Q: What does SevenNet-l3i5 (machine-learned potential) give for the (001) surface of α-Bi2Pd (C2/m) (16.8 Å film)?
A: The γ_surf is 0.27 J m⁻².